crystal & symmetry & system & functional & remark & result \\
\hline
bond cleavage in O₃* to yield O₂* and O* on Rh(111) with an acetylacetonate adlayer of 1.9 ligands nm⁻² & - & 1.57 nm² cell, acac: acetylacetonate & rev-vdW-DF2 & this method missed its lab check on clean surfaces' barriers; the layer rearranges into a higher form than its reference, and a lower one may exist; no saddle, as the path falls straight to the products; a reactant or product has no intact minimum & energy of the proposed path's top above the separately adsorbed products 2.42 eV; energy of the proposed path's top relative to the gas-phase reactant -2.86 eV \\
monoclinic hafnium oxide & - & titanium-on-hafnium substitution & HSE & this method missed its lab check on levels & emission width at 300 K (hole capture at charge -1) 0.69 eV \\
amorphous indium zinc oxide with an atomic In:Zn ratio of 2:1 & - & O atom (neighbours Zn at 1.92 Å (which has 4 O), In at 2.04 Å (5 O), In at 2.09 Å (5 O); 3.88 Å from the defect) at an O vacancy holding one H (charge +1; as H on metal; the missing O was bonded to 3 In and 1 Zn; nearest metals Zn at 2.2 Å, In at 2.2 Å, In at 2.3 Å, In at 2.3 Å and Zn at 3.4 Å) & r²SCAN & such values missed their lab check; a learned potential made the glass & quadrupole coupling C_Q of ¹⁷O 5.46 MHz; field-gradient asymmetry η 0.56 \\
gaseous SiH(OSiH3)⁺ & - & doublet, cation of: hydrido(siloxo)silicon & ωB97X-D3(BJ) & - & Si-H distance (center to ligand) 1.507 Å; Si-O distance (center to ligand) 1.547 Å; H-Si-O angle (at the central atom) 115 degrees \\
surface reaction Cu(cyclo[CH₂CH₂CHCHCH₂CHCHCH])_ads → Cu_ads + cyclo[CH₂CH₂CHCHCH₂CHCHCH]_ads on Cu(111) & - & - & rev-vdW-DF2 & DFT didn't follow the whole path & Cu-C distance in the transition state (breaking bond) 2.46 Å; magnitude of the transition state's imaginary frequency (rigid slab) 57 cm-1; net Bader charge on the adsorbate in the transition state -0.23 e; zero-point correction to the forward barrier -0.07 eV \\
amorphous In-Ga-Zn-O (In:Ga:Zn = 1:1:2) & - & O atom (neighbours Zn at 1.98 Å (which has 3 O), In at 2.08 Å (6 O), In at 2.16 Å (6 O); 3.37 Å from the defect) at an O vacancy (charge 0; the missing O was bonded to 1 In and 2 Zn; nearest metals In at 1.8 Å, Zn at 1.8 Å, Zn at 2.2 Å, Zn at 2.8 Å and In at 3.4 Å), convolved with a 1 eV broadening function, energies calibrated on the observed peak of ZnO & LAK with a full core hole on r²SCAN geometries & not checked against measurements; a learned potential made the glass & peak cross-section of the O K-edge absorption (1st of 3 peaks) 0.81 Mb; peak cross-section of the O K-edge absorption (2nd of 3 peaks) 0.76 Mb; peak cross-section of the O K-edge absorption (3rd of 3 peaks) 0.57 Mb \\
the gas-phase dissociative ionization e⁻ + NbF4(NHMe) → NbF3(NHMe)⁺ + F + 2 e⁻ & - & - & PBE0-D3(BJ)//ωB97X-D3(BJ) & not checked against measurements & thermochemical threshold energy at 0 K 12.35 eV \\
phosphorus–antimony neutral-atom pair in isolation & - & energetically lowest electronic state obtained & scalar-relativistic r²SCAN & - & energy of the next electron configuration found above the lowest (0.45 Å apart) 0.04 eV; energy of the next electron configuration found above the lowest (0.5 Å apart) 0.03 eV; energy of the next electron configuration found above the lowest (0.6 Å apart) 0.52 eV \\
α-quartz SiO2 & P3221 & interstitial H next to interstitial O, net spin 1 μB at charge 0 and 0 μB at charge -1, in a metastable form at charge 0 & HSE & such energies were too low in their lab check & vertical emission energy if radiative (electron capture at charge 0) 2.82 eV; vertical photoionization energy (electron release from charge -1) 6.87 eV; vertical emission energy if radiative (hole capture at charge -1) 0.96 eV; vertical photoionization energy (hole release from charge 0) 5.00 eV \\
product complex of the gas-phase ligand exchange Rh(Me-amd)(CO)2 + AlH3 → RhH(CO)2 + AlH2(Me-amd) & - & singlet; Me-amd: N,N'-dimethylacetamidinate & ωB97X-D3(BJ) & - & entropy at 298 K and 1 bar relative to the separated reactants -138.4 J/(mol K); Rh-Al distance (additional bond between the two reactants) 2.50 Å; Rh-Al Mayer bond order (additional bond between the two reactants) 0.49; Rh-H distance (additional bond between the two reactants) 1.66 Å; Rh-H Mayer bond order (additional bond between the two reactants) 0.55; total Hirshfeld charge on the first reactant's atoms 0.04 e \\
hydroxylated α-Al₂O₃ (0001) facet with bridge-bonded OH at a surface concentration of 15.3/nm² & - & C atom (in C3H8HfN; bonded to 3 H and N) of the adsorbed product of the step O-H* + (O)2Hf(NEtMe)2* → (O)3Hf(NEtMe)* + HNEtMe (earlier: Hf(NEtMe)4 binds at O-H and loses NEtMe as HNEtMe, then the grafted group loses NEtMe as HNEtMe to another O-H), adsorbed at an areal density of 0.73/nm² & HSE06 ΔSCF on r²SCAN+rVV10 geometries & its lab check passed, but had no case like this; the product may have lower forms & core-level C 1s binding energy (from the vacuum level of the adsorbate-free surface, calibrated to one measured line) 289.84 eV \\
fcc Ir(111) / 1 atomic plane of hcp Ru(0001) / fcc Ir(111) junction & - & listed from the bottom up, strained by up to 0.4%, close-packed rows parallel, the two leads twinned & LAK + Landauer transport & the same calculation in r2SCAN missed its lab check on sharp joins of pure metals; an idealized interface & specific resistance 0.211 fΩ m²; mean electron reflection probability 28.3 %; Landauer conductance per area 1.341 ×10¹⁵ S/m² \\
Ru(tmm) adsorbed on Ru/Si-terminated CsCl-type RuSi(110) & - & tmm: trimethylenemethane & rev-vdW-DF2 & - & shortest bond from adsorbate Ru to surface Si 2.32 Å; shortest bond from adsorbate Ru to surface Ru 2.48 Å; shortest bond from adsorbate C to surface Ru 2.27 Å; longest Ru-C bond length within the adsorbate 2.22 Å; longest C-C bond length within the adsorbate 1.47 Å \\
anatase titanium dioxide & - & boron-on-oxygen substitution, each chemical potential set to the energy per atom of the pure element & HSE & an unsure finite-size correction; not checked against measurements & formation energy with Fermi level in mid gap -4.36 eV; most stable charge with Fermi level in mid gap 5 e; formation energy with Fermi level at valence band top (charge +5) -13.57 eV \\
Ga₂O₃ in the amorphous state & - & O vacancy holding one H (charge 0; as H on metal; the missing O was bonded to 3 Ga; nearest metals Ga at 1.7 Å, Ga at 1.8 Å, Ga at 1.9 Å, Ga at 3.3 Å and Ga at 3.3 Å) & HSE06 on r²SCAN geometries & not checked against measurements; a learned potential made the glass; this form is never the stable one in HSE06 & standard deviation of the whole ESR pattern from In, Ga and H hyperfine splittings 117.7 mT; standard deviation of the whole ESR pattern from In, Ga and H hyperfine splittings (without the nucleus that adds most) 26.6 mT; participation ratio of the spin (as a share of a cell of about 180 atoms) 0.031 \\
monoclinic (P21/c) HfO2 with La on 12.5% of the cation sites and compensating vacancies on 3.12% of the O sites & - & stress-free, one quasi-random Hf28La4O62 cell & GGA-PBEsol & not checked against measurements & shortest edge of the pseudocubic cell 5.180 Å; middle edge of the pseudocubic cell 5.226 Å; longest edge of the pseudocubic cell 5.328 Å \\
amorphous indium zinc oxide with an atomic In:Zn ratio of 1:3 & - & In atom (with a share of the trapped electrons; neighbours O at 2.12, 2.15 and 2.16 Å; nearest metal Zn at 3.12 Å; 3.01 Å from the defect) at interstitial H (charge -1; as a hydroxyl; nearest metals Zn at 2.6 Å, In at 2.7 Å, In at 2.8 Å, Zn at 2.9 Å and Zn at 2.9 Å) & r²SCAN & not checked against measurements; a learned potential made the glass; it may ionize in a larger cell; metals trap two of the electrons, and in HSE06 such forms are almost never as stable as charge +1; without the cell's charged background, about 0.2 eV higher per unit of positive charge; with the core hole its sign may differ & initial-state In 1s binding-energy shift (relative to its element's mean in the defect-free film) 0.64 eV; initial-state In 1s binding-energy shift (relative to the same atom without the defect) 0.38 eV \\
TiH(NH₂)F* → TiH(NH₂)* + F* on N/Ti-terminated TiN(100) & - & - & optB88-vdW//rev-vdW-DF2 & the same calculation in rev-vdW-DF2 missed its lab check & activation barrier from the adsorbed reactant 1.55 eV \\
Σ5 (210)[001] symmetric tilt grain boundary in fluorite CoSi2 & - & - & LDA + Landauer transport & the same calculation in r2SCAN missed its lab check on pure metals' clean boundaries; a lower structure may exist; its magnetic state is unsure & specific resistance 4.75 fΩ m²; mean electron reflection probability 79.4 %; Landauer conductance per area 0.1670 ×10¹⁵ S/m² \\
aqueous cleavage of the B-O bond of [B(OH)3-OSiH3]⁻ (a cluster model of borosilicate glass) by HF with H3O⁺ & - & 3 further explicit waters, etchant at 1 mol/L, its parts already together, dissociative path & LC-ωPBE-D3(BJ)/SMD//B3LYP-D4 & this method missed its lab check & Gibbs energy of the reactant complex relative to the separated reactants (25 °C) -31.5 kJ/mol; Gibbs energy of the first transition state relative to the separated reactants (B-O breaks, 25 °C) -4.1 kJ/mol; Gibbs energy of the intermediate relative to the separated reactants (with the bond broken and nothing in its place, 25 °C) -41.8 kJ/mol; Gibbs energy of the second transition state relative to the separated reactants (B-F forms and H transfer, 25 °C) -6.8 kJ/mol; Gibbs energy of the product complex relative to the separated reactants (25 °C) -40.6 kJ/mol \\
4H-SiC & P63mc & N on C's site next to P on C's site, 4H polytype, charge +1, spin 1/2, on the hexagonal site of C and the hexagonal site of C, about C1 symmetry, nucleus: Si with 4 C at 1.87 to 1.89 Å, 2.76 Å from the atom with the most spin & DD-PBE0 on HSE06 geometries & sensitive to the k-mesh; the isotropic part lacks core polarization & isotropic ²⁹Si hyperfine coupling a -28.1 MHz; axial ²⁹Si hyperfine coupling b (A∥ = a + 2b) -1.12 MHz \\
sinoite (disilicon dinitride oxide) & - & magnesium-on-silicon substitution & r²SCAN with HSE06 band edges & a charge may not be stable; an unsure finite-size correction; the carriers may be the host's own; the host's gap may be too narrow; the carriers probably lie mostly on the host's atoms & transition level above valence band (+4/+2) 0.30 eV; transition level below conduction band (+4/+2) 6.31 eV \\
B-Ta2O5 & C2/c & interstitial Fe & r²SCAN & - & distance from the Fe atom to its nearest neighbour, O (charge +5) 1.79 Å; distance from the Fe atom to its nearest neighbour, O (charge +3) 1.90 Å; distance from the Fe atom to its nearest neighbour, O (charge +2) 1.93 Å; distance from the Fe atom to its nearest neighbour, O (charge +1) 1.96 Å; distance from the Fe atom to its nearest neighbour, O (charge 0) 1.97 Å \\
bixbyite yttrium oxide & - & boron-on-oxygen substitution & G0W0@r²SCAN + r²SCAN relaxation energies & an unsure finite-size correction; a charge may not be stable; the host's gap may be too narrow; the carriers probably lie mostly on the host's atoms; not converged with the cell's size; not checked against measurements & transition level above valence band (+4/+3) 2.73 eV \\